Ir3Ni3GeSi2 (P-6, hexagonal) was studied in PBE, where its unit-cell edge length a equals 6.008 Å, its lattice parameter c equals 3.692 Å, its crystallographic density Dx equals 12.68 g/cc, its average nearest-neighbour interatomic distance equals 2.350 Å, its minimum distance from Ir to its nearest neighbors equals 2.422 Å and its distance from iridium to the furthest atom in its first coordination sphere equals 2.987 Å. ordered MoS1.25Se0.75 (P3m1, trigonal) ((0001)-plane biaxial strain: -2.4%) was studied in SCAN, where its effective mass of electrons equals 0.62 m₀. Ga2SeS (P-6m2) (P-6m2 order with 0% unlike pairs) was studied in r2SCAN (remark: doubtful: it includes the strain energy of another functional's geometry), where its formation energy equals -0.72 eV/atom. Within EAM (force field), Fe3CoPdNi7 (Pmm2, orthorhombic) is found to have a B0 of 153 GPa. K2CuBiBr6 (Fm-3m, cubic) was studied in PBE0, where its theoretical lowest direct band-gap energy E_dir equals 3.432 eV. Within optB88-vdW, Pb3ZrTi2O9 (Pm) (+2.25% biaxial strain in the (001) plane) is found to have a theoretical lowest direct band-gap energy E_dir of 2.298 eV. Within PBEsol, RuSe2 (Pnnm, orthorhombic) (-2.4% [010] uniaxial strain, lateral dimensions fixed) is found to have a minimum optical phonon frequency ω_min at the Γ point (imaginary modes negative) of 126.2 cm^-1. Within LDA, Na4ZrCO6 (C2) (-1.5% biaxial strain in the (010) plane) (remark: doubtful) is found to have a reciprocal of the direction-averaged inverse hole effective mass of 2.869 m₀.